r2SCAN + T-matrix gives a sodium atom occupying a silicon lattice site in 4H-SiC (P63mc, #186) (4H structure, k site of the Si sublattice, charge state 0, 2S = 3) (remark: not checked against measurements; leaves out scattering by the defect's spin or reorientation; the change in the bonds probably reaches beyond the atoms calculated) a frequency of resonant phonon scattering of 5.1 THz.